DFT results

HSE06 gives an Ir atom occupying an Al lattice site in corundum (alumina) (charge -1, spin 1/2, about C1 symmetry, nucleus: O with 4 Al at 1.85 to 2.01 Å, 4.75 Å from the atom with the most spin) an isotropic ¹⁷O hyperfine coupling a of -5.60 MHz, an axial ¹⁷O hyperfine coupling b (A∥ = a + 2b) of -1.01 MHz, a quadrupole coupling eQVzz/h of ¹⁷O of 3.29 MHz, a field-gradient asymmetry η of 0.38, a net spin on the atom (in its Voronoi cell) of 0.006 electrons and a net s spin on the atom (in its PAW sphere) of 0.001 electrons.